| Crystal | Theory | Remark | Energy penalty for substitutional occupancy by Pb relative to its most stable state there [eV] | Energy of substitutional Pb paired with an Rh-site vacancy, relative to the lowest-energy Pb state there [eV] | ΔE of the Pb interstitial or interstitialcy vs. the most stable Pb configuration there [eV] |
|---|---|---|---|---|---|
| Pb diffusion along the Σ5 (310)[001] symmetric tilt grain boundary in fcc Rh | DFT (r2SCAN) | this method missed its lab check | 0.00 | 0.59 | 0.95 |